Simulation summary

DFT (r2SCAN) run on Ca8Pd (Fm-3m) finished: V/N = 39.7 A^3/atom
DFT (r2SCAN) run on tetragonal caesium metaphosphate (CsPO3) (P-421c, #114) finished: V/N = 18.6 A^3/atom